Computed values

| Crystal | Space group | Case | Method | Result |
|---|---|---|---|---|
| WMoN2 | Pmm2 | - | rSCAN | DOS within ~0.2 eV of E_F 0.506 states/eV per atom |
| cubic NbSrO3 | - | - | WC | DOS within ~0.2 eV of E_F 0.249 states/eV per atom |
| hexagonal SbVSe4 | P-6m2, no. 187 | - | DFT (LDA) | DOS within ~0.2 eV of E_F 0.633 states/eV per atom; spin polarisation in the vicinity of the Fermi level -19.36 %; largest atomic spin magnetic moment 0.575 μB |
| cubic MoTiBa2O6 | Fm-3m, no. 225 | on the lattice of Pb2TiMoO6 | DFT-PBE | DOS within ~0.2 eV of E_F 0.335 states/eV per atom |